{"compound": "a regular Ga-O bond near the interface of amorphous HfO2 on amorphous InGaZnO4", "system": "1.4 Å into the amorphous InGaZnO4 from interface 1, total charge 0, reaction: among the atoms of Ga-O + HF, a step that breaks Ga-O, In-O, In-O, In-O, In-F, In-O, In-O, Zn-O, Zn-O, O-Hf, O-Hf and Hf-O and forms Ga-F, Ga-O, Ga-O, Ga-O, In-O, In-O, In-O, In-O, Zn-O, O-Hf, Hf-O, Hf-O and Hf-H", "method": "HISS", "remark": "one path at one site in one model; may include a change elsewhere in the stack; not checked against measurements", "initial-state energy on the reaction path, measured from the bare neutral site and isolated HF [eV]": -1.10, "final-state energy, EFS, with the bare neutral site and HF in the gas phase as the energy zero [eV]": 0.14}
{"compound": "near-interface V_O, SiO2 on Si-strained Si0.75Ge0.25(001)", "system": "0.1 Å into the amorphous SiO2 from interface 1, total charge 0, reaction: Si-Si + HF → Si-F + H-Si", "method": "r²SCAN+rVV10", "remark": "one path at one site in one model; not checked against measurements", "initial-state energy on the reaction path, measured from the bare neutral site and isolated HF [eV]": -0.29, "ETS − E(site⁰) − E(HF, gas) [eV]": 1.31, "final-state energy, EFS, with the bare neutral site and HF in the gas phase as the energy zero [eV]": -1.56}
{"compound": "oxygen vacancy (V_O) close to the interface between amorphous SiO2 and amorphous InGaZnO4", "system": "5.9 Å into the amorphous SiO2 from interface 2, total charge 0, reaction: Si-Si + HF → Si-F + H-Si", "method": "HISS", "remark": "one path at one site in one model; the reactants have a lower arrangement; not checked against measurements", "initial-state energy on the reaction path, measured from the bare neutral site and isolated HF [eV]": -0.12}
{"compound": "O vacancy near the interface of HfO2 on SiO2 on Si(001)", "system": "2.6 Å into the amorphous SiO2 from interface 1, the upper (001) face of Si against SiO2, total charge 0, reaction: among the atoms of Si-Si + HF, a step that breaks F-H and forms Hf-O, O-Hf, Si-H and Si-F", "method": "HISS", "remark": "one path at one site in one model; the reactants have a lower arrangement; not checked against measurements", "initial-state energy on the reaction path, measured from the bare neutral site and isolated HF [eV]": 0.44}
{"compound": "ordinary Hf–O bond in the vicinity of the interface of amorphous HfO2 on amorphous SiO2", "system": "2.1 Å into the amorphous HfO2 from interface 1, total charge 0, reaction: Hf-O + HF → Hf-F + H-O", "method": "HSE", "remark": "one path at one site in one model; not checked against measurements", "initial-state energy on the reaction path, measured from the bare neutral site and isolated HF [eV]": 0.16, "ETS − E(site⁰) − E(HF, gas) [eV]": 1.33}
{"compound": "ordinary Al–O bond in the vicinity of the interface of amorphous Al2O3 on amorphous InGaZn4O7", "system": "1.3 Å into the amorphous Al2O3 from interface 2, total charge 0, reaction: among the atoms of Al-O + HF, a step that breaks Ga-O, In-O, Zn-F, Zn-O, O-Al, O-H, Al-O and Al-O and forms In-O, Zn-O, O-Al, O-H, O-Al, Al-O, Al-F and Al-F", "method": "HSE", "remark": "one path at one site in one model; not checked against measurements", "initial-state energy on the reaction path, measured from the bare neutral site and isolated HF [eV]": 0.14, "final-state energy, EFS, with the bare neutral site and HF in the gas phase as the energy zero [eV]": 0.54}
{"compound": "regular Si-O bond near the interface of Si4O5N2 on Si(001)", "system": "0.7 Å into the Si from interface 1, total charge 0, reaction: Si-O + HF → Si-F + H-O", "method": "r²SCAN+rVV10", "remark": "one path at one site in one model; not checked against measurements", "initial-state energy on the reaction path, measured from the bare neutral site and isolated HF [eV]": 0.13, "ETS − E(site⁰) − E(HF, gas) [eV]": 0.55, "final-state energy, EFS, with the bare neutral site and HF in the gas phase as the energy zero [eV]": -0.85}
{"compound": "normal Ge-Ge bond near the interface between Ge(001) and GeO2", "system": "1.1 Å into the Ge from interface 1, total charge 0, reaction: Ge-Ge + HF → Ge-F + H-Ge", "method": "HSE", "remark": "one path at one site in one model; not checked against measurements", "initial-state energy on the reaction path, measured from the bare neutral site and isolated HF [eV]": -0.08, "ETS − E(site⁰) − E(HF, gas) [eV]": 2.60, "final-state energy, EFS, with the bare neutral site and HF in the gas phase as the energy zero [eV]": 1.33}
{"compound": "missing O atom near the interface of a SiO2 film on Si(001)", "system": "0.0 Å into the Si from interface 1, total charge 0, reaction: Si-Si + HF → Si-F + H-Si", "method": "HISS", "remark": "one path at one site in one model; an end point may not be fully relaxed; the reactants have a lower arrangement; not checked against measurements", "initial-state energy on the reaction path, measured from the bare neutral site and isolated HF [eV]": 0.08}
{"compound": "ordinary Hf–O bond in the vicinity of the interface of amorphous HfO2 on amorphous In2O3", "system": "2.0 Å into the amorphous HfO2 from interface 1, total charge 0, reaction: among the atoms of Hf-O + HF, a step that breaks O-H and forms O-H", "method": "HSE", "remark": "one path at one site in one model; an end point may not be fully relaxed; not checked against measurements", "initial-state energy on the reaction path, measured from the bare neutral site and isolated HF [eV]": -0.73, "final-state energy, EFS, with the bare neutral site and HF in the gas phase as the energy zero [eV]": -0.24}
{"compound": "a regular Si-N bond near the interface of Si2N2O on Si(001)", "system": "2.2 Å into the amorphous Si2N2O from interface 1, total charge 0, reaction: Si-N + HF → Si-F + H-N", "method": "r²SCAN+rVV10", "remark": "one path at one site in one model; the bonds that change differ from those named; may include a change elsewhere in the stack; not checked against measurements", "initial-state energy on the reaction path, measured from the bare neutral site and isolated HF [eV]": 0.58, "final-state energy, EFS, with the bare neutral site and HF in the gas phase as the energy zero [eV]": -1.24}
{"compound": "regular Al-O bond near the interface of Al2O3 on Ga-terminated GaAs(001)", "system": "1.2 Å into the amorphous Al2O3 from interface 1, the upper cation-terminated (001) face of GaAs against Al2O3, total charge 0, reaction: Al-O + HF → Al-F + H-O", "method": "r²SCAN", "remark": "one path at one site in one model; the bonds that change differ from those named; may include a change elsewhere in the stack; the start is hardly a minimum; not checked against measurements", "initial-state energy on the reaction path, measured from the bare neutral site and isolated HF [eV]": 0.61}